Computed values

Pd in #225, P–vacancy complex, P coordinated by 8 Pd by DFT (r2SCAN) (remark: run without spin, though r2SCAN would give the crystal moments) => shortest P-Pd distance 2.33 Å, distance of P from the nearest ideal Pd site (a vacated one) 0.62 Å